Simulation summary

formula	symmetry	system	method	remark	result
CuH₄BiO₄	P2/m	-	MACE-MPA-0 (machine-learned potential)	doubtful: it includes the strain energy of another functional's geometry	formation energy -0.96 eV/atom
ordered Ge₁.₅Si₁.₅N₄	P-6	biaxially strained by -1% in the (0001) plane	HSE06@PBE	-	theoretical band gap 4.89 eV
GaAl2P3	P3m1	-	DFT (PBE)	-	formation energy -0.56 eV/atom
BaMnInF₇	C2/c	-	r2SCAN meta-GGA	-	magnetic moment 0.50 μB/atom